Formula & Symmetry & Method & Average DOS within approximately ±0.4 eV of the Fermi level [states/eV per atom] \\
\hline
SnGe6Si & Cm & optB86b-vdW & 0.073 \\